Simulation summary

When a Y atom (bonded to 15 C) of gaseous tris(cyclopentadienyl)yttrium (YCp3) (gas phase, single molecule) is calculated with r2SCAN ΔSCF on r2SCAN+rVV10 geometries (remark: its lab check passed, but lacked some of these elements; its calibration, in a metal, may not carry over; less sure for a transition metal in a compound), the Y 3d5/2 CEBE (vs. vacuum, calibrated to one measured line) is 162.67 eV. When a surface Y atom (bonded to 6 O; 1.0 Å below the surface's top heavy atom; one of 4 alike) of bare bixbyite Y2O3(111) is calculated with r2SCAN ΔSCF on r2SCAN+rVV10 geometries (remark: its lab check passed, but had no case like this; its calibration, in a metal, may not carry over; less sure for a transition metal in a compound), the Y 3d5/2 CEBE (vs. vacuum, calibrated to one measured line) is 160.40 eV. We ran HSE06 ΔSCF on r2SCAN+rVV10 geometries on a Y atom (bonded to 6 N and 3 C) of gaseous tris(N,N'-diisopropylformamidinato)yttrium (Y(iPr-fmd)3) (isolated molecule) (remark: its lab check passed, but lacked some of these elements; its calibration, in a metal, may not carry over; less sure for a transition metal in a compound) and found that its Y 3d5/2 CEBE (vs. vacuum, calibrated to one measured line) is 162.32 eV.